Computed values

NbCo(010) surface (Pnma, no. 62), film 7.9 angstroms in thickness / r²SCAN / mean distance to the nearest neighbour: 2.441 Å / distance between the film's outermost nuclei: 5.825 Å / shortest distance between two atoms: 2.439 Å
chalcopyrite MgSnSb2(110) surface, film 9.2 angstroms in thickness / HSE / surface energy: 0.49 J/m2
RbFeO6I (P312, no. 149) / rMS-RPBEl (remark: doubtful: it includes the strain energy of another functional's geometry) / energy of formation: -0.82 eV/atom
NaSr2LaS4 (P2/m, no. 10), neutral sulfur vacancy (next to 1 La, 2 Na and 3 Sr), relative to the pure elements, supercell of 32 atoms / MACE-MPA-0 (machine-learned potential) / defect formation energy: 3.88 eV